Calculated properties

Zr2TiN3 (Immm) / DFT-r2SCAN (remark: doubtful: it includes the strain energy of another functional's geometry) / mixing enthalpy with respect to Fm$\bar{3}$m ZrN and Fm$\bar{3}$m TiN 49.58 meV per atom